Simulation summary

DFT-PBEsol gives ordered BeCd$_{0.5}$Zn$_{0.5}$Te$_{1.5}$Se$_{0.5}$ (Cm) a heat of formation of -0.43 eV/atom.

DFT-PBE gives a (11-20) surface slab of NbTaC (ca. 9 Å thick, outermost tantalum exchanged for tungsten) a vacuum work function of 3.74 eV.

DFT-PBEsol predicts that the wurtzite GaAs(11-20) surface (slab thickness = 4.0 Å) has an E$_{vac}$ − E$_{VBM}$ of 5.53 eV. Experiment gives GaAs (F-43m) an ionisation energy of 5.4 eV (clean surface prepared in UHV, approximate).

PET-OMAD-S (machine-learned potential) predicts that In4Ga4Sb3AsBi4 (R3m) has a heat of formation of 0.00 eV/atom.